Calculated properties

Sc2ZrIr9 (P4/mmm) was studied in r2SCAN, where its wavelength of the dip in R(λ) equals 450 nm and its R at the reflectance dip equals 46 %.
Within r2SCAN, SrPtAl (No. 62) is found to have a wavelength of the dip in R(λ) of 600 nm and a R at the reflectance dip of 49 %.
La2MgSnC (P4/mmm) was studied in r2SCAN, where its wavelength of the dip in R(λ) equals 570 nm and its R at the reflectance dip equals 42 %.
Sc2Pt4GaAl (No. 164) was studied in r2SCAN, where its wavelength of the dip in R(λ) equals 520 nm and its R at the reflectance dip equals 42 %.